Calculated properties

Compound	Case	Method	Remark	Result
gaseous SnH2I2	name: dihydridodiiodotin	ωB97M-V//ωB97X-D3(BJ)	not checked against measurements	vertical ionisation energy (VIE) 9.50 eV; IP_ad 9.11 eV; adiabatic electron affinity Eea 1.79 eV
melt-quenched amorphous InGaZnO4 (quench rate 3 K/ps)	In atom (neighbours O at 2.05, 2.08, 2.16, 2.19 and 2.29 Å; nearest metal In at 3.14 Å; 4.93 Å from the defect) at an O vacancy (charge +1; the missing O was bonded to 1 In, 1 Ga and 2 Zn; nearest metals Ga at 1.8 Å, Zn at 1.9 Å, In at 2.5 Å, Zn at 2.8 Å and Ga at 3.6 Å)	DFT (r2SCAN)	not checked against measurements; a learned potential made the glass; it may ionize in a larger cell; this method's Ga and In couplings were 30 to 70% too small in two measured radicals; the isotropic part lacks core polarization; this form is never the stable one in HSE06	¹¹⁵In isotropic hyperfine coupling constant 194 MHz; ¹¹⁵In hyperfine interaction along the principal axis of weakest coupling 190 MHz; second-strongest principal hyperfine coupling to the indium-115 nucleus 191 MHz; strongest principal hyperfine coupling to the indium-115 nucleus 200 MHz
loss of one H atom from adsorbed MoHO2Br to the Mo(110) surface, leaving MoO2Br* and H*	-	harmonic transition-state theory on optB88-vdW//rev-vdW-DF2	the same calculation in rev-vdW-DF2 missed its lab check on barriers	log10(kf/s⁻¹) at 200 °C 8.9; log10(kf/s⁻¹) at 300 °C 9.7; log10(kf/s⁻¹) at 400 °C 10.2; log10 of the reverse rate constant in s⁻¹ at 300 °C, per site at unit coverages 7.6
aluminum-doped Si3Ge (P-4m2) with [Al_Ge] = 1.5×10²¹ cm⁻³ (12.5% of that sublattice)	periodically doped ordered alloy, neutral impurities, r2SCAN cell parameters from before doping, excluding SOC	DFT (r2SCAN)	the same calculation in HSE06 missed its lab check	optical effective mass of the undoped host at the same hole concentration in the rigid-band approximation 0.373 m_0; unscreened free-carrier plasma energy from rigid emptying of the undoped host's valence bands to the same hole concentration 2.36 eV